Calculated properties

Formula, Case, Theory, Remark, "Solute segregation energy, referenced to a substitutional site in bulk HfO2 (negative values favour segregation) [eV]"
Y substitution for Hf at the (011) twin boundary in m-HfO2, "replacing Hf 1.6 Å from the boundary plane, charge state of -1, 1.13 nm² of boundary per solute", r²SCAN, not checked against measurements; no finite-size charge correction; the two grains differ in potential, -0.93